Computed values

Task: estimate the r2SCAN result for Zr₃BN₅ (P2/m).
Answer: magnetic moment per atom 0.00 μB per atom

Q: What does r2SCAN+rVV10 give for Ti₂S₃ (C2/m) (remark: the magnetic order is undecided)?
A: The highest magnetic moment on any atom is 0.10 Bohr magnetons, the magnetization is 0.01 T, the Fermi-level spin polarization magnitude is 6 % and the magnetic energy difference ΔE = E_other − E_FM (lowest-energy other order) is 0.8 meV per magnetic atom.

Q: What does r2SCAN+rVV10 give for HfRu₂Te₆ (R3̄m)?
A: The magnetic moment per atom is 0.00 μB per atom.

Task: estimate the r2SCAN result for Ag₂HfTiO₅ (Cmcm).
Answer: crystal density 6.33 g/cc, decomposition energy ΔE_d (compound minus competing phases) 125 meV atom⁻¹ and cohesive energy E_c 5.74 eV atom⁻¹

Q: What does r2SCAN give for Gd2Zn2O5 (Pm)?
A: The crystal density is 7.22 g/cc, the decomposition energy ΔE_d (compound minus competing phases) is 57 meV atom⁻¹ and the cohesive energy E_c is 5.54 eV atom⁻¹.

Task: estimate the r2SCAN result for ThFe₆Ni₆ (P4/nmm).
Answer: enthalpy of formation -0.14 eV atom⁻¹

Task: estimate the LDA result for Ni3PdPtCu3 (P4mm).
Answer: crystal density 12.01 g/cc, decomposition energy ΔE_d (compound minus competing phases) 35 meV atom⁻¹ and DOS at the Fermi level 1.18 per eV per atom

Task: estimate the r2SCAN result for ScNi₄S₂ (P4₂/mnm).
Answer: crystal density 6.76 g/cc, decomposition energy ΔE_d (compound minus competing phases) 209 meV atom⁻¹, cohesive energy E_c 4.71 eV atom⁻¹ and DOS at the Fermi level 0.70 per eV per atom

Task: estimate the r2SCAN result for Ca2Gd2O5 (Cmcm).
Answer: calculated smallest direct band-gap energy E_g,dir 3.32 eV

Q: What does r2SCAN+U give for Sr3Cu2Tc3O10 (P-1)?
A: The compression modulus is 163 GPa.

Q: What does r2SCAN give for VCo (Pm3̄m)?
A: The crystal density is 7.57 g/cc, the decomposition energy ΔE_d (compound minus competing phases) is -48 meV atom⁻¹, the cohesive energy E_c is 4.85 eV atom⁻¹ and the DOS at the Fermi level is 0.42 per eV per atom.

Q: What does r2SCAN give for TaVI6 (Fdd2)?
A: The mean atomic volume is 40.5 Å³/atom.

Q: What does r2SCAN+rVV10 give for Zn₂GaO₂(AsO₄) (Cmcm)?
A: The enthalpy of formation is -1.72 eV atom⁻¹.

Q: What does r2SCAN give for FeInReO6 (P-421m)?
A: The crystal density is 7.35 g/cc, the decomposition energy ΔE_d (compound minus competing phases) is 71 meV atom⁻¹ and the cohesive energy E_c is 5.21 eV atom⁻¹.

Task: estimate the r2SCAN+rVV10 result for the (102̄) face of SbAs₃Te₆ (P2₁/m).
Answer: specific surface energy 0.19 J/m²

Task: estimate the r2SCAN+U result for the (102̄) face of La₆Cr₆O₁₇ (C2).
Answer: specific surface energy 1.46 J/m²

Q: What does HSE06 give for Ca₂AsI (Fd3̄m)?
A: The enthalpy of formation is -1.54 eV atom⁻¹.

Task: estimate the r2SCAN result for Zn₂Ti₃O₈ (P2₁).
Answer: mean atomic volume 14.8 Å³/atom

Task: estimate the PBE0 result for BaLaCu₂O₄ (Pmma).
Answer: enthalpy of formation -2.08 eV atom⁻¹

Q: What does HSE06 give for Ga4AsP3 (P-43m)?
A: The calculated smallest direct band-gap energy E_g,dir is 1.95 eV, the crystal density is 4.42 g/cc and the decomposition energy ΔE_d (compound minus competing phases) is 8 meV atom⁻¹.

Q: What does r2SCAN+rVV10 give for TlPb₂BiO₄ (Pmn2₁)?
A: The calculated energy band gap is 2.34 eV.

Task: estimate the r2SCAN+rVV10 result for Na₂MgSc₂Te₅ (P3m1).
Answer: crystal density 4.69 g/cc, decomposition energy ΔE_d (compound minus competing phases) 20 meV atom⁻¹ and cohesive energy E_c 3.82 eV atom⁻¹

Q: What does r2SCAN give for the (211) face of aragonite-type SrCO₃?
A: The specific surface energy is 0.61 J/m².

Q: What does r2SCAN give for NiGa₂ZrN₄ (Cm)?
A: The crystal density is 6.17 g/cc, the decomposition energy ΔE_d (compound minus competing phases) is 127 meV atom⁻¹ and the cohesive energy E_c is 5.12 eV atom⁻¹.

Task: estimate the r2SCAN result for LiMgGaAlPbBi (Pm).
Answer: mean atomic volume 25.0 Å³/atom

Task: estimate the r2SCAN result for Na₂TcPb (R3m).
Answer: mean atomic volume 25.8 Å³/atom

Task: estimate the r2SCAN+U result for Li₄Mn₉Fe₂GeO₁₆ (P4̄m2).
Answer: rigidity modulus 30 GPa and modulus of elasticity in tension 82 GPa

Task: estimate the r2SCAN result for Mg₂TiS₄ (Cmmm).
Answer: compression modulus 61 GPa

Task: estimate the r2SCAN result for InRuO₄ (Pbcn).
Answer: crystal density 6.67 g/cc, decomposition energy ΔE_d (compound minus competing phases) 28 meV atom⁻¹ and cohesive energy E_c 4.69 eV atom⁻¹

Task: estimate the r2SCAN+rVV10 result for Al₂Te₃ (P3m1).
Answer: enthalpy of formation -0.49 eV atom⁻¹
Experiment gives Al2Te3 (phase not stated) a formation enthalpy of -318.8 kJ/mol (298 K).

Q: What does r2SCAN give for BiGaO₃ (Pmc2₁)?
A: The rigidity modulus is 54 GPa and the modulus of elasticity in tension is 137 GPa.

Task: estimate the r2SCAN+rVV10 result for TiTeF8 (P212121).
Answer: crystal density 3.89 g/cc, decomposition energy ΔE_d (compound minus competing phases) 9 meV atom⁻¹ and cohesive energy E_c 4.41 eV atom⁻¹